{"compound": "2×1-reconstructed Si(001), otherwise H-terminated", "system": "reaction Ga(CH3)3(g) → Ga(CH3)2* + CH3* (dissociative adsorption) at the two atoms of one dimer (bare Ge and bare Ge), surface supercell of 2.36 nm²", "method": "r²SCAN+rVV10", "zero-point energy correction to the adsorption energy before reaction [eV]": 0.03, "zero-point energy correction to the reaction energy from the separated reactants to the product [eV]": 0.08}
{"compound": "(0001) surface of β-Si3N4 with 6.0 NH2 nm⁻² and 6.0 NH nm⁻²", "system": "etch step (*N)2(*NH)Si(NH2) + HF(g) → (*N)2(*NH)SiF + NH3(g) (HF replacing NH2, with a neighbouring group of the surface as the proton's relay), cell area 1.50 nm²", "method": "r²SCAN+rVV10", "zero-point correction to the adsorption energy before reaction [eV]": 0.08, "difference in zero-point vibrational energy between the separated products and the separated reactants [eV]": 0.01}
{"compound": "(2×1)-reconstructed Si(100) carrying one F on every dimer atom", "system": "etch step (*Si)SiF3 + H(g) → *Si• + SiHF3(g) (H• breaking the last Si-Si back bond; once the site has reacted with 2 F2), cell area 1.18 nm²", "method": "r²SCAN+rVV10", "zero-point correction to the adsorption energy before reaction [eV]": 0.03, "difference in zero-point vibrational energy between the separated products and the separated reactants [eV]": 0.20}
{"compound": "α-cristobalite SiO2(101) surface with a single-silanol density of 4.9 nm⁻²", "system": "reaction O-H* + HfCl4 → O-HfCl3* + HCl (first ligand exchange), surface supercell of 1.63 nm²", "method": "r²SCAN+rVV10", "zero-point energy correction to the adsorption energy before reaction [eV]": 0.02, "zero-point vibrational contribution to the energy of reaction, from isolated reactants to isolated products [eV]": -0.12}
{"compound": "fluorinated (-111) facet of m-ZrO2 carrying 18.0 F per square nanometre", "system": "ligand transfer F* + Si(CH3)4 → CH3* + SiF(CH3)3, which hands CH3 to a top Zr atom (originally bonded to 5 F and 3 O), cell area 1.33 nm²", "method": "r²SCAN+rVV10", "remark": "the starting site has a lower form; the surface is metastable, as it has a lower form", "zero-point correction to the adsorption energy before reaction [eV]": 0.02}
{"compound": "2×1-reconstructed Ge(001), otherwise Cl-terminated", "system": "reaction B2H6(g) → BH3* + BH3(g) (dissociative adsorption) at the two atoms of one dimer (bare Ge and bare Ge), surface supercell of 2.56 nm²", "method": "r²SCAN+rVV10", "zero-point energy correction to the adsorption energy before reaction [eV]": 0.02, "zero-point vibrational contribution to the energy of reaction, from isolated reactants to isolated products [eV]": -0.20}
{"compound": "hydroxylated m-HfO2(-111), OH_t = 2.3 nm⁻² and OH_br = 2.3 nm⁻² (t = terminal, br = bridging)", "system": "reaction O-H* + SiMe3(OEt) → O-SiMe3* + EtOH (first ligand exchange), surface supercell of 1.31 nm²", "method": "r²SCAN+rVV10", "zero-point energy correction to the adsorption energy before reaction [eV]": 0.00}
{"compound": "amorphous Si2N2O surface with 1.7 NH2/nm², 3.4 OH/nm² and 3.4 NH/nm²", "system": "etch step (*NH)2(*O)Si(OH) + HCl(g) → (*NH)(*O)SiCl(OH) + *NH2 (HCl breaking the Si-N back bond), central Si with r(Si–O) = 1.62, 1.66 Å and r(Si–N) = 1.70, 1.73 Å before reaction, scissile bond 1.73 Å, A_cell = 1.18 nm²", "method": "r²SCAN+rVV10", "remark": "a proton is already shared or passed in the adsorbed state; one patch of a glass that a learned potential made; one site of one small amorphous model; the surface is metastable, as it has a lower form", "ZPE correction to the reactant adsorption energy [eV]": 0.11}
{"compound": "unpassivated clean AlN(11-20) surface", "system": "reaction In(CH3)3(g) → In(CH3)2* + CH3* (dissociative adsorption; In(CH3)2 goes to the N atom and CH3 to the Al atom) at two bonded surface atoms (bare Al and bare N), surface supercell of 1.07 nm²", "method": "r²SCAN+rVV10", "zero-point energy correction to the adsorption energy before reaction [eV]": 0.08}
{"compound": "fluorinated β-Ga2O3(010) with 11.6 F/nm²", "system": "ligand transfer F* + TiCl4 → Cl* + TiFCl3, which hands Cl to a top Ga atom (originally bonded to 3 F and 2 O), cell area 1.37 nm²", "method": "r²SCAN+rVV10", "remark": "the surface is metastable, as it has a lower form", "zero-point correction to the adsorption energy before reaction [eV]": 0.03, "difference in zero-point vibrational energy between the separated products and the separated reactants [eV]": 0.01}
{"compound": "β-ZrF4(100) plus one ZrF4 formula unit", "system": "ligand transfer F* + HCl → Cl* + HF, which hands Cl to the added Zr atom (originally bonded to 6 F), cell area 1.54 nm²", "method": "r²SCAN+rVV10", "zero-point correction to the adsorption energy before reaction [eV]": 0.07, "difference in zero-point vibrational energy between the separated products and the separated reactants [eV]": 0.06}
{"compound": "otherwise H-covered 4H-SiC(000-1) with bilayer steps", "system": "reaction N2(g) → N2* (addition to dangling bonds; one N atom bonds to each site) at an atom of a step's edge and the lower terrace's nearest (bare Si and bare C), 2.62 nm² cell", "method": "r²SCAN+rVV10", "remark": "one of the step's bonds has already formed", "zero-point energy correction to the adsorption energy before reaction [eV]": 0.07}
{"compound": "clean surface of amorphous InGaZnO4", "system": "etch step HF(g) → F (on 1 Ga) + H (on 1 O) (HF splitting its H-F bond, starting over Ga and O), cell area 1.16 nm²", "method": "r²SCAN+rVV10", "remark": "one patch of a glass that a learned potential made", "zero-point correction to the adsorption energy before reaction [eV]": 0.06, "zero-point energy correction to the reaction energy, from separated reactants to product [eV]": 0.10}
{"compound": "adsorbate-free, SrO-terminated (001) slab of tetragonal SrTiO3", "system": "etch step *Sr + *OH + HF(g) → *Sr-F + H2O(g) (HF turning OH into H2O, with its F going to Sr; once the site has reacted with 1 HF), cell area 1.21 nm²", "method": "r²SCAN+rVV10", "zero-point correction to the adsorption energy before reaction [eV]": 0.03, "difference in zero-point vibrational energy between the separated products and the separated reactants [eV]": -0.02}
{"compound": "bare Mo(110)", "system": "reaction TiCl4 → TiCl3* + Cl* (dissociative adsorption), 1.12 nm² cell", "method": "r²SCAN+rVV10", "zero-point energy correction to the adsorption energy before reaction [eV]": 0.00}
{"compound": "bare TiC(100)", "system": "etch step NF3(g) → F (on 1 Ti) + NF2 (on 1 Ti) (NF3 breaking its N-F bond), 1.21 nm² cell", "method": "r²SCAN+rVV10", "zero-point correction to the adsorption energy before reaction [eV]": 0.03}
{"compound": "hydroxylated bixbyite In2O3(111), with 3.4 bridging OH per nm²", "system": "etch step HF(g) → F (on 1 In) + H (on 1 O) (HF splitting its H-F bond, starting over In and O), in-plane cell area of 1.78 nm²", "method": "r²SCAN+rVV10", "ZPE correction to the reactant adsorption energy [eV]": 0.03, "ZPE correction to the reaction energy (separated reactants → product) [eV]": 0.11}
{"compound": "monolayer h-BN", "system": "reaction MoCl5 → MoCl4* + Cl* (dissociative adsorption), simulation cell of area 1.35 nm²", "method": "r²SCAN+rVV10", "zero-point energy correction to the adsorption energy before reaction [eV]": 0.02}
{"compound": "clean GaAs(001)(2×4)-β2", "system": "reaction Ga(CH3)3(g) → Ga(CH3)2* + CH3* (dissociative adsorption; Ga(CH3)2 goes to the As atom and CH3 to the Ga atom) at a threefold atom at the trench's edge and the dimer atom that it bears (bare Ga and bare As), surface supercell of 2.55 nm²", "method": "r²SCAN+rVV10", "zero-point energy correction to the adsorption energy before reaction [eV]": 0.04, "zero-point energy correction to the reaction energy from the separated reactants to the product [eV]": 0.07}
{"compound": "(110) facet of CuCl", "system": "ligand transfer Cl* + CF3COOH → CF3COO* + HCl, which hands CF3COO to a top Cu atom (originally bonded to 3 Cl), cell area 1.60 nm²", "method": "r²SCAN+rVV10", "remark": "the whole slab distorted, so it may not be the real surface", "zero-point correction to the adsorption energy before reaction [eV]": 0.01}
{"compound": "Cu(111) surface, no adsorbates or surface termination groups", "system": "reaction Ti(NMe2)4 → Ti(NMe2)3* + NMe2* (dissociative adsorption), surface supercell of 0.88 nm²", "method": "r²SCAN+rVV10", "zero-point energy correction to the adsorption energy before reaction [eV]": 0.01, "zero-point energy correction to the reaction energy from the separated reactants to the product [eV]": -0.01}
{"compound": "hydroxylated anatase TiO2(001), with 4.7 terminal OH per nm²", "system": "etch step *Ti + *OH + HBr(g) → *Ti-Br + H2O(g) (HBr turning OH into H2O), 1.28 nm² cell", "method": "r²SCAN+rVV10", "zero-point correction to the adsorption energy before reaction [eV]": 0.05, "difference in zero-point vibrational energy between the separated products and the separated reactants [eV]": 0.05}
{"compound": "bare MgO(100)", "system": "etch step *Mg + *OH + HF(g) → *Mg-F + H2O(g) (HF turning OH into H2O; once the site has reacted with 1 HF), 1.41 nm² cell", "method": "r²SCAN+rVV10", "ZPE correction to the reactant adsorption energy [eV]": 0.07, "vibrational zero-point energy of the separated products relative to that of the separated reactants [eV]": 0.00}
{"compound": "GaF3(01-12) at its fivefold site", "system": "ligand transfer F* + Hacac → acac* + HF, which hands acac to a top Ga atom (originally bonded to 5 F), cell area 2.01 nm²", "method": "r²SCAN+rVV10", "zero-point correction to the adsorption energy before reaction [eV]": 0.04, "difference in zero-point vibrational energy between the separated products and the separated reactants [eV]": -0.09}
{"compound": "wurtzite-phase ZnO(0001) ALD starting surface with 5.6 bridging hydroxyls (OH) per nm²", "system": "reaction O-H* + ZnMe2 → O-ZnMe* + CH4 (first ligand exchange), surface supercell of 1.08 nm²", "method": "r²SCAN+rVV10", "remark": "the polar slab has an unscreened field", "zero-point energy correction to the adsorption energy before reaction [eV]": 0.05, "zero-point vibrational contribution to the energy of reaction, from isolated reactants to isolated products [eV]": 0.02}